First-principles data

At the rev-vdW-DF2 level, the decomposition of Ir(CH2CCH2)* to Ir* + CH2CCH2* over silicon-terminated IrSi(011) (indexed with b < a < c) (remark: DFT didn't follow the whole path) shows a Ir-C distance in the transition state (breaking bond) of 3.44 Å, a magnitude of the transition state's imaginary frequency (rigid slab) of 88 cm-1, a net Bader charge on the adsorbate in the transition state of -2.23 e and a zero-point correction to the forward barrier of -0.03 eV. At the rev-vdW-DF2 level, Ir(CH2CHCH)(ads) → Ir(ads) + CH2CHCH(ads) on Ir(211) shows a Ir-C distance in the transition state (breaking bond) of 2.82 Å, a magnitude of the transition state's imaginary frequency (rigid slab) of 143 cm-1, a net Bader charge on the adsorbate in the transition state of -0.18 e and a zero-point correction to the forward barrier of -0.02 eV.